As10Cs3In13 [#160]; r2SCAN+rVV10; ρ: 5.68 g/cm3; ΔE vs. competing phases: 33 meV per atom; atomisation energy per atom: 2.96 eV per atom